Simulation summary

According to optB86b-vdW, a parallel-stacked MgBr₂ (top)/HfSe₂ (bottom) bilayer in the AbC AbC configuration (stacking order: bottom → top, anions: uppercase, in-plane lattices: strained to match) (remark: not checked against measurements) has a potential step (top vacuum minus bottom vacuum) of 129.5 mV, an interlayer shear frequency ω_S in the rigid-layer model of 14.8 1/cm and a rigid-layer LBM frequency of 29.7 1/cm. At the B2GP-PLYP-D3(BJ)//ωB97X-D3(BJ) level, the gas-phase dissociative ionization e⁻ + LaCl3(PMe3) → LaCl3 + PMe3⁺ + 2 e⁻ (remark: not checked against measurements) shows a thermochemical threshold at 0 K of 9.12 eV. At the LC-ωPBE-D3(BJ)/SMD//B3LYP-D4 level, the aqueous cleavage of the Ge-O bond of GeH2(GeH3)-OH (a cluster model of germanium) by HF with H3O⁺ (3 further explicit waters, etchant at 1 mol/L, its parts already together, associative path) (remark: this method missed its lab check) shows a complexation free energy at 25 °C (reactant complex minus separated reactants) of 13.4 kJ/mol and a free energy of the product complex with respect to the isolated reactants at 25 °C of 0.3 kJ/mol. At the binary-encounter-Bethe (BEB) theory on G0W0 levels//ωB97X-D3(BJ) level, gaseous AlBrI2 (name: bromodiiodoaluminium) (remark: not checked against measurements) shows an electron kinetic energy at the ionisation cross-section peak (E_peak) of 54 eV. At the HSE06 ΔSCF on r2SCAN+rVV10 geometries level, a Cl atom (bonded to La of the surface; accepting 4 H bonds from O) of reacted SiCl4 (split into Cl3Si (on O) and Cl (on La)) on hydroxylated (0001) surface of hexagonal La₂O₃ with 10.0 OH groups per nm² (adsorption density 0.83 nm⁻²) (remark: its lab check passed, but had no case like this; one of several forms of this termination; the surface is metastable, as it has a lower form; other products may be lower; a little less sure, as it converged slowly) shows a Cl 2p3/2 binding energy (referenced to the vacuum level of the adsorbate-free surface, calibrated to one measured line) of 201.00 eV. According to r2SCAN, a Zn atom (bonded to 4 O; 3.59 Å from the defect) at interstitial H (charge -1; as H on metal; nearest metals Zn at 1.6 Å, Ga at 1.7 Å, Ga at 3.1 Å, Zn at 3.2 Å and Zn at 3.4 Å) in Ga-Zn-O in the amorphous phase (Ga:Zn at. ratio 1:5) (remark: such values missed their lab check; a learned potential made the glass; usually not the lowest form at this charge) has a ⁶⁷Zn quadrupole coupling C_Q (eQV_zz/h) of 24.9 MHz and a quadrupolar asymmetry of 0.87. At the HSE06 on r2SCAN geometries level, germanium-doped c-SrTiO₃ (Pm-3m) (Ge on 12.5% of Ti sites, 2.1×10²¹ Ge atoms per cm³) (periodic charge-neutral doping, pristine r2SCAN lattice constants, SOC not included) (remark: not checked against measurements) shows a number of free carriers per dopant atom in the host bands of 0.00, a calculated undoped host band gap of 3.307 eV and a calculated HOMO–LUMO gap of the doped supercell over the sampled k-points of 3.352 eV. At the r2SCAN level, a scandium atom occupying a lithium lattice site (Sc_Li) in ferroelectric LiNbO₃ in #161 (remark: this charge state isn't settled) shows a nearest-neighbour Sc–O distance, charge state +1 of 2.03 Å and a magnitude of the Sc displacement from its lattice site for defect charge +1 of 0.03 Å. At the PBE0-D3(BJ)/SMD//B3LYP-D4 level, the aqueous cleavage of the Ge-Ge bond of Ge(OH)3-GeH3 (a cluster model of germanium) by F⁻ with NH4⁺ (3 further explicit waters, etchant at 1 mol/L, its parts already together, associative path) (remark: this method missed its lab check; ωB97M-V's barriers for Ge and SiGe are far above those from measured etch rates) shows a maximum Gibbs energy rise from the reactants or any minimum to a later transition state at 25 °C of 127.4 kJ/mol and a decadic logarithm of the Eyring–Polanyi rate per bond in s⁻¹ at 25 °C with the pre-formed etchant complex at 1 mol dm⁻³ of -9.5. According to LAK with a full core hole on r2SCAN geometries, an O atom (neighbours Ga at 1.82 Å (which has 4 O), Ga at 1.90 Å (3 O), Zn at 1.96 Å (4 O); 3.5 Å from the defect) at an O vacancy (charge 0; the missing O was bonded to 3 Ga; nearest metals Ga at 1.5 Å, Ga at 1.9 Å, Ga at 2.1 Å, Zn at 3.2 Å and Zn at 3.6 Å) in Ga-Zn-O in the amorphous phase (Ga:Zn at. ratio 1:1) (1 eV broadening, energies calibrated against the measured ZnO peak) (remark: such values missed their lab check; a learned potential made the glass; includes a lasting rearrangement of the glass) has a photon energy at which the O K-edge absorption cross section first reaches 0.25 Mb of 532.26 eV, a centre of gravity of the oxygen K-edge X-ray absorption spectrum over 528–548 eV of 538.63 eV and a position of the only O K-edge absorption peak of 537.3 eV. According to B3LYP-D4/C-PCM with no outer waters, aqueous-phase [Mn(C₂H₈N₂)(OH)(H₂O)₂]+ (distorted trigonal bipyramidal, sextet, ligand bound by 2 amine N; ligand, in any protonation state: ethylenediamine) has a d_min(Mn–Namine) of 2.239 Å, a longest ligand Mn–N(amino) bond distance of 2.268 Å, a Mn–OH distance of 1.990 Å, a length of the shortest Mn–OH₂ bond of 2.224 Å and a longest Mn–O(H2O) bond of 2.284 Å. At the r2SCAN level, an O atom (bonded to 1 In and 2 Ga; 2.49 Å from the defect) at an O vacancy holding one H (charge -1; as H on metal; the missing O was bonded to 1 In and 3 Ga; nearest metals In at 1.5 Å, Ga at 1.7 Å, Ga at 2.1 Å, Ga at 2.7 Å and Ga at 3.0 Å) in In-Ga-O in the amorphous phase (In:Ga at. ratio 1:1) (remark: not checked against measurements; a learned potential made the glass; metals trap two of the electrons, and in HSE06 such forms are almost never as stable as charge +1; includes a lasting rearrangement of the glass; without the cell's charged background, about 0.2 eV higher per unit of positive charge; with the core hole its sign may differ) shows an O 1s XPS binding energy shift (initial-state approximation) referenced to the mean of all O sites in the defect-free film of -0.18 eV and an initial-state contribution to the O 1s binding energy shift, referenced to the same atom with no defect present of -0.03 eV.